Computed values

We ran r²SCAN on C<sub>4</sub>H<sub>5</sub>N<sub>3</sub>O<sub>2</sub> (#1) (at a pressure of 4 GPa) and found that its calculated energy gap is 2.16 eV.
We ran LDA on Na<sub>3</sub>InCl<sub>6</sub> (#146) and found that its mean atomic volume is 23.3 Å³ per atom.
We ran MACE-MPA-0 (machine-learned potential) on NiGe (#216) and found that its relative energy vs. the P213 polymorph is 480.1 meV/atom.
We ran PBEsol on ScNb<sub>4</sub>Fe<sub>5</sub> (#123) and found that its formation energy per atom is -0.13 eV/atom.
When BaSrZr<sub>2</sub>As<sub>4</sub>O<sub>16</sub> (#12) (+1.2% shear, axes [010] and [001]) is calculated with r²SCAN, the calculated energy gap is 4.27 eV.
When BaCa<sub>2</sub>ZnSnSiO<sub>8</sub> (#143) is calculated with MACE-MPA-0 (machine-learned potential), the lowest optical phonon frequency at Γ (imaginary shown as negative) is -59.95 cm^-1.
We ran MACE-MPA-0 (machine-learned potential) on CsAl<sub>5</sub>S<sub>8</sub> (#12) (remark: without LO-TO splitting) and found that its top zone-centre optical mode is 420 cm^-1.
We ran MACE-MPA-0 (machine-learned potential) on V<sub>2</sub>Cr<sub>3</sub>Fe (#166) and found that its lowest optical phonon frequency at Γ (imaginary shown as negative) is 109.5 cm^-1.
When BeCu2PbS4 (I-42m) is calculated with SevenNet-0 (machine-learned potential), the elastic stiffness c44 is 25.46 GPa, the Poisson's ratio ν<sub>H</sub> in the Hill approximation is 0.387, the isotropic aggregate V<sub>P</sub> is 4.469 km/s, the transverse sound velocity v<sub>t</sub> of the polycrystalline aggregate is 1.922 km/s and the Debye temperature from elastic constants is 240.6 K.
When Rb<sub>2</sub>MoWCl<sub>12</sub> (#166) (biaxially strained by +4.5% in the (0001) plane) is calculated with PBEsol, the calculated energy gap is 0.00 eV.
When Mg3HgZn4Se8 (P3m1) is calculated with PET-MAD-S 1.6 (machine-learned potential), the mean atomic volume is 24.9 Å³ per atom.
We ran MACE-MPA-0 (machine-learned potential) on La<sub>2</sub>Cu<sub>2</sub>Au<sub>3</sub> (#12) and found that its Hill shear modulus is 27.21 GPa, its Young's modulus (Voigt–Reuss–Hill average) is 73.37 GPa, its Poisson's ratio ν<sub>H</sub> in the Hill approximation is 0.348, its isotropic aggregate V<sub>P</sub> is 3.249 km/s, its transverse sound velocity v<sub>t</sub> of the polycrystalline aggregate is 1.568 km/s and its Debye temperature from elastic constants is 189.2 K.